[r2SCAN] Au3CuSn4 (No. 164), neutral V_Au (site 4 of 4), 48-atom simulation cell, with respect to the elemental phases: energy of formation = 0.44 eV
[r2SCAN] YCoSn (No. 62), (100) surface plane, film 10.8 angstroms in thickness: avg. NN distance rNN = 2.599 Å, separation of the film's two opposite outermost atomic planes = 10.57 Å, shortest interatomic distance = 2.473 Å
[BEEF-vdW] Mg4Y3Cu2, slab cut parallel to the (001) plane, ~8 Å thick, indexed on the ordered crystal's axes, outermost Y replaced by Sc: electron work function = 3.43 eV
[MACE-MPA-0 (machine-learned potential)] Hf3Zr2TiGe3 (No. 38): V/N = 18.9 Å3/atom
[SCAN+rVV10] KMgSbCl6 (P312), (11-20) surface, 6.7 Å film: ionization potential = 7.47 eV
[HSE06] AlB2-type ScZn2, (11-20) surface plane, film 6.4 angstroms in thickness (remark: doubtful: it includes the strain energy of another functional's geometry): E_surf = 1.55 J m⁻²
[r2SCAN] CaIrP (P213): DOS within ~0.4 eV of EF = 0.231 states/eV per atom
[SevenNet-l3i5+D3(BJ) (machine-learned potential)] SiSbTe3 (No. 148): bulk modulus K = 29 GPa
[PBEsol] MnCr3Al4B4 (No. 8): DOS within ~0.4 eV of EF = 0.571 states/eV per atom, mixing energy relative to MnAlB and CrAlB in the Cmmm structure = 1.682 meV/atom
[PET-OMAD-S (machine-learned potential)] In5N2As2Sb (R3m): heat of formation = 0.15 eV per atom
[r2SCAN+D3(BJ)] Hf3Ti2Se9Te (No. 156), Ta_Hf (site 1 of 3), site fraction 1/9: DOS within ~0.4 eV of EF = 0.272 states/eV per atom
[r2SCAN+rVV10] La3LuCr4C2Si4 (No. 38): DOS within ~0.4 eV of EF = 0.726 states/eV per atom, mixing energy relative to La2Cr2CSi2 and Lu2Cr2CSi2 in the I4/mmm structure = 15.42 meV/atom
[PBEsol] Co4PtNi8 (No. 12), (001) surface plane, film 10.2 angstroms in thickness: E_surf = 3.09 J m⁻²
[r2SCAN+SOC] SrRhSn (No. 129): DOS within ~0.2 eV of EF = 0.745 states/eV per atom
[PBEsol] Na4BaAs2 (No. 166): C13 = 13.51 GPa, C33 = 44.07 GPa, C44 = 15.32 GPa, Poisson's ratio (Voigt–Reuss–Hill average) = 0.240, polycrystalline P-wave velocity = 3.892 km s⁻¹, shear sound speed (polycrystalline) = 2.276 km s⁻¹
[MS1] ScSbSeTe2 (No. 12), nanosheet, 2-layer stack: calculated energy gap = 1.06 eV
[r2SCAN+D3(BJ)] MgBi2F12 (No. 2) (remark: doubtful): orientationally averaged effective hole mass (harmonic average) = 4.467 m0
[PET-OMAD-S (machine-learned potential)] CaZrIr2 (No. 123): C44 = 61.64 GPa, Poisson's ratio (Voigt–Reuss–Hill average) = 0.310, polycrystalline P-wave velocity = 4.128 km s⁻¹, shear sound speed (polycrystalline) = 2.166 km s⁻¹, Debye temperature from elastic constants = 273.6 K
[SOGGA] Mg4Pt5Cu (No. 123), neutral B_i, 40-atom simulation cell, with respect to the elemental phases (remark: doubtful: it includes the strain energy of another functional's geometry): energy of formation = 0.75 eV
[r2SCAN+D3(BJ)] Sr5Ga2Sb (Fmmm), neutral Sr vacancy (14-fold site), 32-atom cell: DOS within ~0.4 eV of EF = 0.792 states/eV per atom
[PBEsol] ScAg8 (No. 139): lowest Γ-point phonon frequency excluding acoustic modes (imaginary reported as negative) = 90.85 cm^-1
[PBEsol] NbPt6Ni2 (No. 12): lowest Γ-point phonon frequency excluding acoustic modes (imaginary reported as negative) = 100.7 cm^-1
[HSE06] HfZr2Co (No. 36): heat of formation = -0.03 eV per atom
[rVV10] Mg2Ga2S5 (No. 164), nanosheet, 2-layer stack: energy of cleavage = 0.33 J m⁻²
[PBEsol] NaBH3 (No. 2), K_Na, site fraction 1/12: ΔE_sub = -0.15 eV
[PBEsol] BaVS3 (No. 36), (110) surface plane, film 23.0 angstroms in thickness: E_surf = 0.34 J m⁻²
[HSE06] SrYAgSe3 (No. 12), neutral Ar_i, 36 atoms per supercell: calculated largest spacing between adjacent energy levels near the Fermi level = 1.625 eV, calculated energy of the lowest unoccupied state relative to the highest occupied state = 1.625 eV
[TASK] Al5P2AsSb2 (No. 44), (100) surface plane, film 4.1 angstroms in thickness: ionization potential = 5.90 eV
[r2SCAN] Co2AgCu2 (No. 160), Al_Cu (next to 6 Co and 6 Cu), site fraction 1/14: length of lattice vector a = 2.595 Å, unit-cell edge length c = 32.62 Å, ⟨d⟩ from the doped site to its 12 NNs = 2.587 Å, relative change in volume per atom = 0.395 %
[PBEsol] Ca2Pt3PdSi4 (No. 21), neutral V_Pt (5-fold site), 30 atoms per supercell: DOS within ~0.4 eV of EF = 0.438 states/eV per atom
[r2SCAN] Cu2MoSe4 (No. 121): orientationally averaged effective hole mass (harmonic average) = 0.729 m0
[HSE06] Mg3RhCu2In3 (P-62m), (10-10) surface, 13.1 Å film: electron work function = 4.07 eV